Calculated properties

intermediate for Ga-N bond breaking in aqueous HCl etching of GaN (cluster model Ga(OH)F(H2O)-NHGa(OH)2(H2O)), 3 further explicit waters, etchant at 1 mol/L, its parts already together, a path on which the metal first binds the new group; at this point: with the bond whole and a new group other than water on the metal by B3LYP-D4/C-PCM → Ga–N distance to the leaving group 1.952 Å, internuclear separation R(Ga–Cl) of the new bond 2.211 Å, angle between the newly formed bond and the leaving-group bond 110 degrees
OH⁻ cleavage TS of the Ga-N bond of the GaN cluster model Ga(OH)F(H2O)-NHGa(OH)2(H2O) in aqueous solution, 3 further explicit waters, etchant at 1 mol/L, hydrolysis; at this point: Ga-N breaks by B3LYP-D4/C-PCM → Ga–N distance to the leaving group 2.994 Å, imag. freq. (abs. value) 112 1/cm